According to r2SCAN+rVV10, Fm-3m CdO(100) on P-3m1 SnSe2(0001) has a work of separation of 0.49 J/m², a shortest distance across of 2.96 Å and an interface dipole of -0.48 eV.

At the r2SCAN+rVV10 level, hexagonal ZrNi3 (10-11) on tetragonal Sr2TiO4 (110) (remark: this method failed a lab check: work of separation) shows a work of separation of 1.91 J/m².